FeGaNV2 (P4/mmm); r²SCAN; density of states within about 0.2 eV of the Fermi level 0.680 states/eV per atom; spin polarisation near the Fermi level -28.50 %; largest spin moment on one atom 2.293 μB
Hf2Se3 (R-3); PET-MAD-S 1.6 (machine-learned potential); shear modulus (Hill average) 49.44 GPa; Young's modulus (Hill average) 121.5 GPa; elastic constant C11 129.1 GPa; elastic constant C12 32.73 GPa; elastic constant C13 54.38 GPa; elastic constant C33 132.3 GPa
CoFe5GeMn (P2/m), +3% (100) biaxial strain; SevenNet-0 (machine-learned potential); volume 12.1 Å³ per atom
Sc5AuAg4 (P4/mmm); r²SCAN; volume 19.8 Å³ per atom
UAl2 (Fd-3m); GGA-PBEsol; lowest optical phonon at the zone centre (negative if imaginary) 25.01 cm⁻¹
Al3BInN5 (Cm); PET-OMat-S (machine-learned potential); energy of formation -0.90 eV per atom
BaMnO6W (P312); MACE-MPA-0 (machine-learned potential); volume 15.3 Å³ per atom
Mg2Cu (Fm-3m); LDA; elastic constant C44 4.22 GPa; Poisson's ratio (Hill average) 0.404; longitudinal speed of sound in a polycrystal 4.333 km/s; transverse speed of sound in a polycrystal 1.743 km/s; elastic Debye temperature 219.3 K
Bi2LiNaTe4 (Imma), Imma ordering, 62% unlike pairs; r²SCAN; volume 30.9 Å³ per atom
defect chalcopyrite mercury selenogallate, +2% strain applied along the [001] axis; r²SCAN; calculated band gap 1.37 eV [measured: unstrained HgGa2Se4 (I-4): band gap = 1.95 eV (300 K, unpolarized, optical absorption)]
C8H10 (Pbca), -1.5% (100) biaxial strain; r²SCAN+D3(BJ) (remark: without LO-TO splitting); top optical phonon 3426 cm⁻¹
Mg8SeTe7 (Pmm2); GGA-PBEsol; lowest optical phonon at the zone centre (negative if imaginary) 35.84 cm⁻¹; mean electronic relative permittivity 5.542; long-wavelength refractive index (mean over directions) 2.354